First-principles data

polar orthorhombic (Pca21) HfO2 with Ti on 18.8% of the cation sites (stress-free, one quasi-random Hf26Ti6O64 cell, single domain, axis 1 the long one and 3 along the polarization as counted from fluorite) was studied in PBEsol (remark: not checked against measurements; functionals disagree widely), where its effective piezoelectric coefficient d33,f of a clamped film along c equals -5.28 pm/V. ZrO₂ (polar orthorhombic Pca2₁) doped with Gd on 6.25% of the cation sublattice and charge-balanced by vacancies on 1.56% of O sites ((111) film at +2% biaxial strain, one quasi-random Zr30Gd2O63 cell, single domain, axis 1 the long one and 3 along the polarization as counted from fluorite) was studied in PBEsol (remark: not checked against measurements; functionals disagree widely), where its d33,f (clamped film, out-of-plane) equals 3.19 pm/V. Within r2SCAN, polar orthorhombic (Pca21) Hf0.5Zr0.5O2 with Ge on 6.25% of the cation sites ((001) film at 0% biaxial strain, one quasi-random Hf15Zr15Ge2O64 cell, single domain, axis 1 the long one and 3 along the polarization as counted from fluorite) (remark: not checked against measurements) is found to have a d33,f (clamped film, out-of-plane) of -4.58 pm/V. wurtzite AlN containing 33.3 at.% yttrium relative to total cations ((0001) film at -1% biaxial strain, one quasi-random Al32Y16N48 cell, single domain) was studied in LDA (remark: the same calculation in r2SCAN+rVV10 missed its lab check), where its d33,f (clamped film, out-of-plane) equals 9.06 pm/V. polar orthorhombic (Pca21) HfO2 with Y on 6.25% of the cation sites and compensating vacancies on 1.56% of the O sites ((111) film at +3% biaxial strain, one quasi-random Hf30Y2O63 cell, single domain, axis 1 the long one and 3 along the polarization as counted from fluorite) was studied in PBEsol (remark: not checked against measurements; functionals disagree widely), where its d33,f (clamped film, out-of-plane) equals 1.44 pm/V. wurtzite Al0.67Sc0.33N with Y on 16.7% of the cation sites ((0001) film at +3% biaxial strain, one quasi-random Al24Sc16Y8N48 cell, single domain) was studied in r2SCAN (remark: the same calculation in r2SCAN+rVV10 missed its lab check), where its d33,f (clamped film, out-of-plane) equals 27.35 pm/V. wurtzite GaN containing 50 at.% scandium relative to total cations ((0001) film at +1% biaxial strain, one quasi-random Ga24Sc24N48 cell, single domain) was studied in LDA (remark: the same calculation in r2SCAN+rVV10 missed its lab check), where its d33,f (clamped film, out-of-plane) equals 28.69 pm/V. Within r2SCAN+rVV10, wurtzite AlN containing 33.3 at.% lutetium relative to total cations ((0001) film at +1% biaxial strain, one quasi-random Al32Lu16N48 cell, single domain) (remark: this method missed its lab check) is found to have a d33,f (clamped film, out-of-plane) of 11.48 pm/V. Zn and Ti co-doped wurtzite AlN (8.33% and 8.33% of cation sites, respectively) ((0001) film at -3% biaxial strain, one quasi-random Al40Zn4Ti4N48 cell, single domain) was studied in PBEsol (remark: the same calculation in r2SCAN+rVV10 missed its lab check), where its d33,f (clamped film, out-of-plane) equals 2.95 pm/V. wurtzite GaN containing 4.17 at.% boron relative to total cations ((0001) film at -1% biaxial strain, one quasi-random Ga46B2N48 cell, single domain) was studied in r2SCAN (remark: the same calculation in r2SCAN+rVV10 missed its lab check), where its d33,f (clamped film, out-of-plane) equals 1.29 pm/V. Zn and Zr co-doped wurtzite AlN (8.33% and 8.33% of cation sites, respectively) ((0001) film at 0% biaxial strain, one quasi-random Al40Zn4Zr4N48 cell, single domain) was studied in PBEsol (remark: the same calculation in r2SCAN+rVV10 missed its lab check), where its d33,f (clamped film, out-of-plane) equals 6.30 pm/V. Within PBEsol, wurtzite GaN containing 33.3 at.% scandium relative to total cations ((0001) film at 0% biaxial strain, one quasi-random Ga32Sc16N48 cell, single domain) (remark: the same calculation in r2SCAN+rVV10 missed its lab check) is found to have a d33,f (clamped film, out-of-plane) of 7.68 pm/V. wurtzite AlN containing 4.17 at.% boron relative to total cations ((0001) film at +2% biaxial strain, one quasi-random Al46B2N48 cell, single domain) was studied in r2SCAN (remark: the same calculation in r2SCAN+rVV10 missed its lab check), where its d33,f (clamped film, out-of-plane) equals 5.51 pm/V. Mg and Zr co-doped wurtzite AlN (8.33% and 8.33% of cation sites, respectively) ((0001) film at +2% biaxial strain, one quasi-random Al40Mg4Zr4N48 cell, single domain) was studied in r2SCAN+rVV10 (remark: this method missed its lab check), where its d33,f (clamped film, out-of-plane) equals 9.89 pm/V. Hf₀.₅Zr₀.₅O₂ (polar orthorhombic Pca2₁) doped with Er on 6.25% of the cation sublattice and charge-balanced by vacancies on 1.56% of O sites ((111) film at +2% biaxial strain, one quasi-random Hf15Zr15Er2O63 cell, single domain, axis 1 the long one and 3 along the polarization as counted from fluorite) was studied in r2SCAN (remark: not checked against measurements), where its d33,f (clamped film, out-of-plane) equals 0.18 pm/V. Within LDA, Ba/W co-substituted Pca2₁ ZrO₂ (Ba on 6.25% of cation sites, W on 6.25% of cation sites) (stress-free, one quasi-random Zr28Ba2W2O64 cell, single domain, axis 1 the long one and 3 along the polarization as counted from fluorite) (remark: not checked against measurements; functionals disagree widely) is found to have an effective piezoelectric coefficient d33,f of a clamped film along c of -8.15 pm/V. polar orthorhombic (Pca21) HfO2 with La on 6.25% of the cation sites and compensating vacancies on 1.56% of the O sites ((111) film at -2% biaxial strain, one quasi-random Hf30La2O63 cell, single domain, axis 1 the long one and 3 along the polarization as counted from fluorite) was studied in r2SCAN+rVV10 (remark: not checked against measurements), where its d33,f (clamped film, out-of-plane) equals -6.81 pm/V. wurtzite AlN with La on 16.7% of the cation sites ((0001) film at +3% biaxial strain, one quasi-random Al40La8N48 cell, single domain) was studied in PBEsol (remark: the same calculation in r2SCAN+rVV10 missed its lab check), where its d33,f (clamped film, out-of-plane) equals 7.96 pm/V. Hf₀.₅Zr₀.₅O₂ (polar orthorhombic Pca2₁) doped with Sr on 3.12% of the cation sublattice and charge-balanced by vacancies on 1.56% of O sites ((111) film at 0% biaxial strain, one quasi-random Zr16Hf15SrO63 cell, single domain, axis 1 the long one and 3 along the polarization as counted from fluorite) was studied in r2SCAN+rVV10 (remark: not checked against measurements), where its d33,f (clamped film, out-of-plane) equals -2.61 pm/V. Ge-doped polar orthorhombic Hf₀.₅Zr₀.₅O₂ (Pca2₁) with Ge on 6.25% of cation sites (stress-free, one quasi-random Hf15Zr15Ge2O64 cell, single domain, axis 1 the long one and 3 along the polarization as counted from fluorite) was studied in PBEsol (remark: not checked against measurements), where its effective piezoelectric coefficient d33,f of a clamped film along c equals -4.41 pm/V. Within PBEsol, wurtzite AlN containing 8.33 at.% boron relative to total cations ((0001) film at +2% biaxial strain, one quasi-random Al44B4N48 cell, single domain) (remark: the same calculation in r2SCAN+rVV10 missed its lab check) is found to have a d33,f (clamped film, out-of-plane) of 6.46 pm/V. Within r2SCAN, wurtzite Al0.67Sc0.33N with B on 8.33% of the cation sites ((0001) film at +3% biaxial strain, one quasi-random Al28Sc16B4N48 cell, single domain) (remark: the same calculation in r2SCAN+rVV10 missed its lab check; functionals disagree widely) is found to have a d33,f (clamped film, out-of-plane) of 21.90 pm/V. Within r2SCAN, HfO₂ (polar orthorhombic Pca2₁) doped with Sc on 6.25% of the cation sublattice and charge-balanced by vacancies on 1.56% of O sites ((111) film at +2% biaxial strain, one quasi-random Hf30Sc2O63 cell, single domain, axis 1 the long one and 3 along the polarization as counted from fluorite) (remark: not checked against measurements) is found to have a d33,f (clamped film, out-of-plane) of -0.07 pm/V. HfO₂ (polar orthorhombic Pca2₁) doped with Gd on 12.5% of the cation sublattice and charge-balanced by vacancies on 3.12% of O sites ((111) film at +2% biaxial strain, one quasi-random Hf28Gd4O62 cell, single domain, axis 1 the long one and 3 along the polarization as counted from fluorite) was studied in r2SCAN+rVV10 (remark: not checked against measurements; functionals disagree widely), where its d33,f (clamped film, out-of-plane) equals 7.95 pm/V.